BLYP predicts that the (10-11) surface of Co2ZnSn4 (space group R-3m) (3.6 Å film) has a work function of 3.78 eV.

DFT (PBEsol) predicts that the (010) surface of Pt5In2 (space group Cccm) (12.2 Å film) has a work function of 4.95 eV.

r2SCAN meta-GGA predicts that a Co3Ni2(11-20) slab (space group R-3m) (4.9 Å thick layer) has a work function of 4.45 eV.

MS-B86bl predicts that a TaNiSi(11-20) slab (space group R-3m) (3.9 Å thick layer) has a work function of 4.22 eV.

r2SCAN+D3(BJ) predicts that a Zr4AuAg(110) slab (space group P4/mmm) (6.9 Å thick layer) has a work function of 3.76 eV.

r2SCAN meta-GGA gives a beta-MoNi4(101) slab (6.0 Å thick layer) a work function of 4.79 eV.

HSE06 hybrid DFT predicts that the (11-20) surface of GdAl2Si2 (space group P-3m1) (6.3 Å film) has a work function of 3.98 eV.

r2SCAN meta-GGA predicts that an isolated sheet of Ta2W3S10 (space group Cm) (layer count 2) has a work function of 5.92 eV.